{"formula": "F-terminated wurtzite ZnO(10-10) with 11.9 F/nm²", "case": "reaction Zn(CH3)2* → Zn vacancy + Zn(CH3)2(g) at a top Zn atom (originally bonded to 4 F and 1 O), 1.34 nm² cell", "xc": "HSE06-D3(BJ)//r²SCAN+rVV10", "remark": "not checked against measurements; a state may be metastable; the surface is metastable, as it has a lower form", "desorption energy (E_des) of the etch product [eV]": 1.12}
{"formula": "NiCl2(10-14) with one added NiCl2 unit", "case": "reaction Ni(hfac)2* → Ni(hfac)2(g) at the added Ni atom (originally bonded to 4 Cl), 1.44 nm² cell", "xc": "rev-vdW-DF2//r²SCAN+rVV10", "remark": "not checked against measurements; a structure isn't fully relaxed; another spin state is close in energy; crowded by its periodic images", "desorption energy (E_des) of the etch product [eV]": 0.51}
{"formula": "fluorine-passivated β-Ga2O3(010) with 11.6 fluorine atoms per nm²", "case": "reaction Ga(SCH3)* + 2 F* → Ga vacancy + GaF2(SCH3)(g) at a top Ga atom (originally bonded to 3 F and 2 O), 1.37 nm² cell", "xc": "r²SCAN+rVV10", "remark": "not checked against measurements; the surface is metastable, as it has a lower form", "desorption energy (E_des) of the etch product [eV]": 5.56}
{"formula": "bare (100) facet of MgO", "case": "reaction Mg(acnac)2* + 2 H* (on O) → Mg vacancy holding 2 H + Mg(acnac)2(g) (acnac = 4-iminopent-2-en-2-olate) at a top Mg atom (originally bonded to 5 O), 1.41 nm² cell", "xc": "RPBE//r²SCAN+rVV10", "remark": "not checked against measurements", "desorption energy (E_des) of the etch product [eV]": 0.23}
{"formula": "glassy GaF3", "case": "reaction Ga(CH3)3* → Ga vacancy + Ga(CH3)3(g) at a top Ga atom (originally bonded to 5 F), 1.39 nm² cell", "xc": "ωB97M-V//r²SCAN+rVV10", "remark": "not checked against measurements; a state may be metastable; one site of one small amorphous model", "desorption energy (E_des) of the etch product [eV]": 1.97}
{"formula": "alpha-AlF3 (01-12) slab with one surplus AlF3 formula unit on the surface", "case": "reaction Al(NH3)* + 3 F* → AlF3(NH3)(g) at the added Al atom (originally bonded to 5 F), 1.92 nm² cell", "xc": "ωB97M-V//r²SCAN+rVV10", "remark": "not checked against measurements; a state may be metastable", "desorption energy (E_des) of the etch product [eV]": 2.61}
{"formula": "β-ZrF4(100) with one added ZrF4 unit", "case": "reaction Zr(NH3)2* + 4 F* → ZrF4(NH3)2(g) at the added Zr atom (originally bonded to 6 F), 1.54 nm² cell", "xc": "RPBE//r²SCAN+rVV10", "remark": "not checked against measurements", "desorption energy (E_des) of the etch product [eV]": 0.12}
{"formula": "(100) facet of HfF4", "case": "reaction Hf(Me2amd)* + 3 F* → Hf vacancy + HfF3(Me2amd)(g) (Me2amd = N,N'-dimethylacetamidinate) at a top Hf atom (originally bonded to 6 F), 1.52 nm² cell", "xc": "r²SCAN+rVV10", "remark": "not checked against measurements", "desorption energy (E_des) of the etch product [eV]": 4.33}
{"formula": "amorphous HfO2 with 6.7 F per nm²", "case": "reaction Hf* + 4 F* → Hf vacancy + HfF4(g) at a top Hf atom (originally bonded to 5 F and 1 O), 1.19 nm² cell", "xc": "rev-vdW-DF2//r²SCAN+rVV10", "remark": "not checked against measurements; one patch of a glass that a learned potential made; the surface is metastable, as it has a lower form", "desorption energy (E_des) of the etch product [eV]": 3.40}
{"formula": "fluorinated α-Al2O3(0001), with 15.3 F per nm²", "case": "reaction Al(hfac)2* + F* → Al vacancy + AlF(hfac)2(g) at a top Al atom (originally bonded to 3 O and 3 F), 1.37 nm² cell", "xc": "RPBE//r²SCAN+rVV10", "remark": "not checked against measurements", "desorption energy (E_des) of the etch product [eV]": -0.44}
{"formula": "(111) facet of SrF2", "case": "reaction Sr(acac)* + F* → Sr vacancy + SrF(acac)(g) at a top Sr atom (originally bonded to 7 F), 1.29 nm² cell", "xc": "HSE06-D3(BJ)//r²SCAN+rVV10", "remark": "not checked against measurements", "desorption energy (E_des) of the etch product [eV]": 5.78}
{"formula": "(10-14) facet of CoCl2", "case": "reaction CoH2* → Co vacancy + CoH2(g) at a top Co atom (originally bonded to 5 Cl), 1.49 nm² cell", "xc": "HSE06-D3(BJ)//r²SCAN+rVV10", "remark": "not checked against measurements; a state may be metastable; includes a rearrangement of the surface", "desorption energy (E_des) of the etch product [eV]": 2.07}
{"formula": "YF3(010)", "case": "reaction Y* + 3 F* → Y vacancy + YF3(g) at a top Y atom (originally bonded to 8 F), 1.66 nm² cell", "xc": "rev-vdW-DF2//r²SCAN+rVV10", "remark": "not checked against measurements", "desorption energy (E_des) of the etch product [eV]": 5.60}
{"formula": "(10-14) facet of MgCl2", "case": "reaction Mg(CF3COO)2* → Mg vacancy + Mg(CF3COO)2(g) at a top Mg atom (originally bonded to 5 Cl), 1.56 nm² cell", "xc": "RPBE//r²SCAN+rVV10", "remark": "not checked against measurements", "desorption energy (E_des) of the etch product [eV]": 0.92}
{"formula": "Co(0001) (one adatom)", "case": "reaction Co(Me2amd)* → Co(Me2amd)(g) (Me2amd = N,N'-dimethylacetamidinate) at the added Co atom (originally bonded to 3 Co), 1.31 nm² cell", "xc": "r²SCAN+rVV10", "remark": "not checked against measurements; a state may be metastable", "desorption energy (E_des) of the etch product [eV]": 4.70}
{"formula": "fluorinated anatase TiO2(101), with 10.3 F per nm²", "case": "reaction Ti(hfac)3* + F* → Ti vacancy + TiF(hfac)3(g) at a top Ti atom (originally bonded to 4 O and 2 F), 1.16 nm² cell", "xc": "HSE06-D3(BJ)//r²SCAN+rVV10", "remark": "not checked against measurements; a state may be metastable; crowded by its periodic images; the last uptake includes an O atom's return to its site", "desorption energy (E_des) of the etch product [eV]": 2.37}
{"formula": "glassy ZrF4", "case": "reaction ZrCl2* + 2 F* → Zr vacancy + ZrF2Cl2(g) at a top Zr atom (originally bonded to 6 F), 1.39 nm² cell", "xc": "RPBE//r²SCAN+rVV10", "remark": "not checked against measurements; a state may be metastable; one site of one small amorphous model", "desorption energy (E_des) of the etch product [eV]": 0.82}
{"formula": "(01-12) facet of InF3", "case": "reaction InH3* → In vacancy + InH3(g) at a top In atom (originally bonded to 6 F), 1.17 nm² cell", "xc": "RPBE//r²SCAN+rVV10", "remark": "not checked against measurements; a state may be metastable", "desorption energy (E_des) of the etch product [eV]": 2.26}
{"formula": "MgF2(110)", "case": "reaction Mg(HCOO)* + F* → Mg vacancy + MgF(HCOO)(g) at a top Mg atom (originally bonded to 5 F), 1.58 nm² cell", "xc": "ωB97M-V//r²SCAN+rVV10", "remark": "not checked against measurements", "desorption energy (E_des) of the etch product [eV]": 5.95}
{"formula": "glassy AlOF", "case": "reaction Al(hfac)2* + F* → Al vacancy + AlF(hfac)2(g) at a top Al atom (originally bonded to 4 F and 2 O), in a rebuilt form of the surface, 1.39 nm² cell", "xc": "r²SCAN+rVV10", "remark": "not checked against measurements; a state may be metastable; one site of one small amorphous model", "desorption energy (E_des) of the etch product [eV]": 4.27}
{"formula": "clean bixbyite In2O3(111)", "case": "reaction InCl3(THF)2* + 3 H* (on O) → In vacancy holding 3 H + InCl3(THF)2(g) at a top In atom (originally bonded to 5 O), 1.78 nm² cell", "xc": "HSE06-D3(BJ)//r²SCAN+rVV10", "remark": "not checked against measurements; a state may be metastable", "desorption energy (E_des) of the etch product [eV]": 2.66}
{"formula": "(110) facet of ZnF2", "case": "reaction Zn(CO)2* + 2 F* → Zn vacancy + ZnF2(CO)2(g) at a top Zn atom (originally bonded to 5 F), 1.65 nm² cell", "xc": "HSE06-D3(BJ)//r²SCAN+rVV10", "remark": "not checked against measurements; a state may be metastable", "desorption energy (E_des) of the etch product [eV]": 2.78}
{"formula": "(0001) facet of LaF3", "case": "reaction La(C2H5)2* + F* → La vacancy + LaF(C2H5)2(g) at a top La atom (originally bonded to 9 F), 1.33 nm² cell", "xc": "HSE06-D3(BJ)//r²SCAN+rVV10", "remark": "not checked against measurements; a state may be metastable", "desorption energy (E_des) of the etch product [eV]": 5.44}